Compound & Space group & Case & Theory & Remark & Result \\
\hline
reconstructed OH-terminated amorphous Al2O3 surface with 7.2 HF/nm² added & - & recoil ejection of AlF2 from the surface, kick along the outward normal to the group AlF2 as a whole, which has 1 Al-O and 2 Al-F bonds to the surface and whose Al lies 1.99 Å below the highest atom, 1.11 nm² cell at 0 K, one trajectory after a recoil of 11.28 eV, the departing fragment being the kicked atoms with any ligands that hung on them, less any that have broken away & r²SCAN molecular dynamics & may be off, as the trajectory didn't conserve energy well; a learned potential made the glass & backward pull on the departing fragment at 104.8 fs -1.02 eV/Å; backward pull on the departing fragment at 125.8 fs 1.13 eV/Å; backward pull on the departing fragment at 149.8 fs 0.86 eV/Å; backward pull on the departing fragment at 173.54 fs -1.84 eV/Å \\
cubic ordered AlSb0.125As0.875 & F-43m & Au_{i}, an ordered alloy & r2SCAN & this charge state isn't settled & Au–Al nearest-neighbour bond length for charge +1 2.51 Å; Au–Al nearest-neighbour bond length for charge 0 2.49 Å; Au–Al nearest-neighbour bond length for charge -1 2.50 Å \\
HfZrO4 & Pc & Ta on Hf's site next to Y on Hf's site, polar orthorhombic phase, Hf and Zr in alternate (001) planes, charge +1, spin 1/2, about C1 symmetry, nucleus: O with 2 Hf at 2.12 to 2.21 Å, 1 Zr at 2.28 Å and 1 O at 2.33 Å, with the most spin & HSE06 & a lower, rearranged state exists & p contribution to the site's PAW-sphere spin magnetisation 0.478 electrons \\
Ni(CO)4 on Al-terminated Ni2Al3(10-11) & - & - & RPBE//rev-vdW-DF2 & the same calculation in rev-vdW-DF2 missed its lab check & chemisorption or physisorption energy (negative if bound) -0.37 eV; E_form using solid Ni and CH4, H2O and H2 gases as references 7.85 eV \\
uncovered (111) face of gold & - & Cl atom (in ClMoO2; bonded to Mo) of the adsorbed product of the step MoO2Cl2 → MoO2Cl* + Cl*, coverage 0.86 per nm² & r²SCAN ΔSCF on r²SCAN+rVV10 geometries & not checked against measurements; the real surface's full reconstruction is left out; the product may have lower forms & Cl 2p3/2 binding energy shift relative to Cl bonded to Mo in gas-phase MoO2Cl2 (work function of the adsorbate-free surface added) -3.11 eV; Cl 2p3/2 BE shift, initial-state part (adsorbate-free surface WF added, reference: Cl bonded to Mo in gas-phase MoO2Cl2) -0.66 eV; electronic relaxation part of the work-function-corrected chlorine 2p3/2 XPS shift vs. Cl attached to Mo in MoO2Cl2 vapour (Φ of the adsorbate-free surface added) -2.45 eV \\
hexagonal Ti2AlN & P63/mmc & O_{i} migration, at the highest saddle for diffusion within the (001) plane, O next to 2 Al and 1 Ti & r2SCAN & - & q_Bader(O) -1.67 e; Bader atomic volume of oxygen 12.2 Å3 \\
α-quartz SiO2 & P3221 & Mg on Si's site next to S on O's site, charge -1, spin 1/2, about C1 symmetry, nucleus: O with 2 Si at 1.61 to 1.62 Å, 3.17 Å from the atom with the most spin & r²SCAN on HSE06 geometries & in a test radical the isotropic part was over 25% off the all-electron value & ¹⁷O A_iso -12.9 MHz; A_dip(¹⁷O) (A∥ = A_iso + 2A_dip) -2.99 MHz \\
wurtzite GaN & P63mc & (As_{N} + Mn_{Ga}) complex, charge +2, spin 1, about C3v symmetry, nucleus: Ga with 4 N at 1.94 to 1.98 Å, 4.75 Å from the atom with the most spin & r²SCAN on HSE06 geometries & the isotropic part lacks core polarization; in a test radical the isotropic part was over 25% off the all-electron value & ⁶⁹Ga isotropic hyperfine coupling 1.89 MHz; Ga-69 dipolar hyperfine constant A_dip (A∥ = A_iso + 2A_dip) 0.35 MHz \\
amorphous indium gallium zinc oxide with an atomic ratio of In:Ga:Zn = 1:3:6 & - & Zn atom (bonded to 4 O; 3.70 Å from the defect) at an O vacancy (charge +2; the missing O was bonded to 4 Zn; nearest metals Zn at 2.4 Å, Zn at 2.8 Å, Zn at 3.0 Å, Zn at 3.1 Å and Ga at 3.6 Å) & r2SCAN & not checked against measurements; a learned potential made the glass; includes a lasting rearrangement of the glass; without the cell's charged background, about 0.2 eV higher per unit of positive charge; with the core hole its sign may differ & Zn 1s binding energy shift in the initial-state approximation, relative to the Zn mean in the pristine film 0.13 eV; defect-induced initial-state shift in the Zn 1s binding energy of the same atom 0.13 eV \\
wurtzite AlN & - & Ir_{Al}, net spin 3 μB at charge -1 and 2 μB at charge -2 & r2SCAN & such values missed their lab check & Franck–Condon shift dFC in charge state -1, from the geometry of charge state -2 0.98 eV; Huang–Rhys S of the final charge state -1 after a vertical transition at the geometry of charge state -2 56; effective mode energy in charge state -1, one-dimensional -1/-2 configuration coordinate 14 meV; Franck–Condon shift dFC in charge state -2, from the geometry of charge state -1 1.02 eV; Huang–Rhys S of the final charge state -2 after a vertical transition at the geometry of charge state -1 46; effective mode energy in charge state -2, one-dimensional -1/-2 configuration coordinate 18 meV \\
tetragonal TiTaN2 & I41/amd & one O atom captured by the Ti monovacancy, O next to 1 Ti and 2 Ta and 3 N, including the vacancy's formation, O taken from O2 gas, removed Ti referred to the pure element & RPBE on rescaled r²SCAN geometries & not checked against measurements; the real crystal is probably full of vacancies, unlike this ideal one & solution energy E_sol excluding zero-point energy 1.56 eV; solution energy E_sol with r²SCAN ZPE 1.63 eV \\
uncovered (111) face of aluminum & - & band of the symmetric N-C stretch of CH3 bonded to N (4 modes per cell) at the reacting site after the step Hf(NMe2)4 → Hf(NMe2)3* + NMe2*, 1.1 nm² cell & r²SCAN+rVV10 & such values missed their lab check in r2SCAN+rVV10; the product may have lower forms & intensity-weighted harmonic frequency ΣI_iω_i/ΣI_i 962 cm-1; ν̃_harm with H replaced by ²H 829 cm-1 \\
4H-SiC & - & (As_{Si} + Cl_{C}) complex, on the hexagonal site of Si and the quasi-cubic site of C, net spin 0 μB at charge +2 and 1 μB at charge +1, in a metastable form at charge +1 & r2SCAN & such barriers missed their lab check, and real ones can be far lower & classical hole-capture energy barrier from the crossing of the configuration-coordinate curves, initial charge +1 1.07 eV; Marcus barrier for hole capture in charge state +1 0.97 eV \\
bare GaAs(110) & - & Ga atom (bonded to 3 C, and to As of the surface) of intact adsorbed GaMe3, coverage 0.74 per nm² & PBEsol ΔSCF on r²SCAN+rVV10 geometries & not checked against measurements; at best metastable, as a reacted form is lower & Ga 2p3/2 XPS chemical shift vs. Ga bonded to 3 C in gas-phase TMGa -2.16 eV \\
ZnF2(110) facet & - & reaction Zn(CH3COO)* + F* → Zn vacancy + ZnF(CH3COO)(g) at a top Zn atom (originally bonded to 5 F), 1.65 nm² cell & ωB97M-V//r²SCAN+rVV10 & not checked against measurements & ΔE_des of the etch product 4.36 eV \\
reaction MoHCp2* → MoH(Cp)* + (Cp)* on Mo/Si-terminated tetragonal MoSi2(110) & - & - & harmonic transition-state theory on RPBE//rev-vdW-DF2 & - & log10 of the forward rate coefficient in s⁻¹ at 200 °C 8.1; log10 of the forward rate coefficient in s⁻¹ at 300 °C 8.9; log10 of the forward rate coefficient in s⁻¹ at 400 °C 9.6; log10 of the backward rate constant in site⁻¹ s⁻¹ at 300 °C and unit coverages 5.0 \\
uncoated hexagonal La2O3 (0001) & - & ordered monolayer of the carboxylic acid C5H10O2 (R-COOH → RCOO* + H*, R = butyl, H* on a surface anion) & BEEF-vdW on rev-vdW-DF2 geometries & this kind of calculation missed its lab check; at one density or more, includes a rearrangement of the surface & molecular areal density of lowest energy per molecule (candidates 2.99, 3.74 and 4.99) 2.99 molecules/nm² \\
ZrO2(-111) (monoclinic, clean surface) & - & C atom (bonded to O and Co) of intact adsorbed CoCp(CO)2, coverage 0.75 per nm² & r²SCAN on r²SCAN+rVV10 geometries & less sure, as electrons probably drifted into a level that the hole pulls down & atoms-in-molecules (AIM) charge on C with the core vacancy present and its charge counted 0.20 e; Bader electron gain ΔN of the adsorbate in response to core ionization (overestimates the transferred charge) 0.24 \\
monoclinic YAl3N4 & Cm & Gd_{Al}, an ordered alloy, on the 2a site with 4 N neighbours at a mean 1.96 Å, in the growth that favours it most, with chemical potentials relative to the elements of -2.62 eV for Gd and -2.23 eV for Al & r²SCAN with HSE06 band edges & the host itself is unstable; the chemical potentials are unsure; not converged with the cell's size; the guest's 4f shell is frozen; not checked against measurements & E_form at the VBM (q = 0) 0.31 eV; E_form at the VBM (q = -1) 4.47 eV; formation energy with the Fermi level at midgap 0.31 eV \\
Ni on W sites at the (211) twin boundary in C11b WSi2 & - & one solute atom per 0.85 nm² & RPBE & not checked against measurements & solute segregation energy to the energetically preferred site from a substitutional site in bulk WSi2 (negative if bound) -0.74 eV \\
La_Al in the Ru(0001)/a-Al2O3/Ru(0001) stack & - & 4.1 Å from the electrode's outer plane at interface 1, in the amorphous Al2O3, at a site bonded to 5 O, 10.5×10¹³ per cm² & HSE06 & one site in one model; the defect moves or rebonds away from this site; run without spin; only its sign was checked against measurements & change in n-type Schottky barrier height, ΔSBH_n (positive with rising EWF) 0.28 eV \\
ferroelectric orthorhombic HfO2 & - & La_{Hf}, net spin 3 μB at charge +2 and 2 μB at charge +1 & HSE06 + one-dimensional multiphonon theory & the same atoms are lower as another defect; the spin is unsure; such values missed their lab check badly, and real capture can be far faster & σp(T = 300 K) for direct multiphonon capture of a hole at a defect of charge +1 3.3e-18 cm²; σp(T = 150 K) for direct multiphonon capture of a hole at a defect of charge +1 1e-19 cm²; σp(T = 450 K) for direct multiphonon capture of a hole at a defect of charge +1 1.8e-17 cm²; Cp (300 K, direct multiphonon capture, defect charge q = +1 before capture) 2.1e-11 cm³/s; local Arrhenius activation energy of the cross-section for capturing a hole at charge +1, near 300 K 0.12 eV \\
cubic ZnS & - & (Al_{Zn} + V_{Zn}) complex, charge -1, Cs symmetry, local vibrational mode: the 4th highest of 5 found about its light atoms, mostly of atoms other than the defect's Al, in a phonon gap & r2SCAN & the defect has a further local mode, which wasn't calculated & modal KE fraction (S neighbour, 2.21 Å from defect Al) 0.35; normalised kinetic energy distribution (KED) weight of the Zn atom contributing more to the mode out of 2 nearby 0.12; fractional contribution of a nearby zinc atom to the kinetic energy of the mode (lesser of 2 such contributions) 0.12; proportion of the vibrational mode's kinetic energy carried by an S neighbour 2.29 Å away from the Al of the defect (greater share of 2 such neighbours) 0.10; fractional contribution to the mode's kinetic energy from the smaller contributor of 2 sulfur atoms 2.29 Å from the defect's aluminum 0.10; fraction of the mode's kinetic energy localized on the defect's Al atom 0.04 \\
extra carbon atom in an interstitial position near the SiO2/SiC(11-20) boundary (4H polytype) & - & 1.3 Å into the amorphous SiO2 from interface 2, bonded to 1 C + 1 H + 1 O + 1 Si at charge +2, bonded to 1 O + 2 Si at charge -2 & HSE06 & one site in one model; one charge is only metastable; includes a wider rearrangement of the stack; this method missed its lab check & position of the -1/-2 charge transition level relative to the valence-band maximum of 4H-SiC 3.82 eV; E_CBM − ε(-1/-2) in 4H-SiC -0.69 eV; ε(-1/-2) − E_VBM, a-SiO2 5.96 eV; energy from the -1/-2 transition level up to the amorphous SiO2 CBM 1.52 eV \\
initially bare Ir(100), after adsorbing 3.4 S per nm² & - & 1.18 nm² cell & RPBE//r²SCAN+rVV10 & r2SCAN+rVV10 missed its lab check on level shifts & work function 5.06 eV; ΔΦ relative to the unmodified surface -0.34 eV \\
LaAlO3 glass & - & one H2O molecule, at one cell's lowest site, centred 2.4 Å from the nearest atom of the undisturbed glass, closest contact H to O 1.48 Å & rev-vdW-DF2 on r²SCAN+rVV10 geometries & not checked against measurements; a learned potential made the glass; for the intact gas, which may also react with the glass & insertion energy (from the gas phase, negative when bound) -0.50 eV \\
AlSb & F-43m & vacancy on Sb's site, charge +1, no free-carrier scattering & r²SCAN + T-matrix and Boltzmann transport & this method missed its lab check on dopants that give free carriers; the defect's scattering is probably a little low; a lower structure may have been missed; this charge state may not be the stable one & number density of defects degrading the 300 K lattice thermal conductivity by 10% 1.1e+18 cm^-3; number density of defects degrading the 300 K lattice thermal conductivity by 50% 1.6e+19 cm^-3 \\
niobium-doped α-Ga2O3 (R-3c), 3.12% Ga-site substitution, 1.3×10²¹ cm⁻³ & - & periodic array of neutral dopants, at the undoped r2SCAN lattice, no spin-orbit coupling & HSE06 on r²SCAN geometries & not checked against measurements; other states lie between the host-like edges & calculated HOMO–LUMO gap of the doped supercell over the sampled k-points 0.524 eV \\
perovskite BaTiO3 with 1 Na for Ba and 1 F for O in 8 formula units & - & lowest arrangement found, stress-free, space group P1, pseudocubic axes a ≤ b ≤ c & PBEsol & the same calculation in r2SCAN+rVV10 missed its lab check; functionals give different space groups; the cell is polar, so this may be a frozen ferroelectric's response & wavenumber of the soft transverse optical phonon polarised along a 49 cm-1; b-axis soft-mode frequency 229 cm-1; soft-mode frequency ωs in the c direction 154 cm-1; soft-mode fraction of the ionic dielectric constant along a 0.85; Δε_soft/ε_ion along b 0.28; proportion of the ionic dielectric response along c arising from the soft phonon 0.10 \\
monoclinic (P21/c) HfO2 with Ca on 3.12% of the cation sites and Mo on 3.12% of the cation sites & - & stress-free, one quasi-random Hf30CaMoO64 cell & LDA & - & direction-averaged clamped-strain static permittivity 18.2; minimum principal value of the static relative permittivity tensor at fixed strain 14.8; intermediate principal component of the static permittivity tensor (clamped) 19.0; greatest principal value of the static relative permittivity tensor at zero strain change 20.9 \\
a-Al2O3/a-InGaZnO4 stack & - & O atom (bonded to 3 Al at 1.72 to 1.93 Å; 2.9 Å from the defect's centre; 2.9 Å into the amorphous Al2O3 from the interface) at an O vacancy with 2 N in place of 2 O beside it (charge +3; spin moment 1 μB; 0.5 Å into the amorphous Al2O3 from the interface) in a stack & HSE06 ΔSCF & atoms' shifts narrowly missed their lab check; one small model of the interface; the mean of any spin-split line; includes a wider rearrangement of the stack; an unsure alignment; atoms move off their sites & O 1s binding energy shift relative to the average inside the defect-free amorphous Al2O3 0.95 eV \\
orthorhombic ordered Mg0.5Zn0.5O & Pmc21 & Cu_{Mg}, an ordered alloy, with the pure elements as reservoirs & HSE06 & not checked against measurements & formation energy with the Fermi level at midgap 4.62 eV; lowest-formation-energy charge state at midgap 0.00 e; E_form at the VBM (q = +1) 3.94 eV; E_form at the VBM (q = 0) 4.62 eV; E_form at the VBM (q = -1) 8.07 eV \\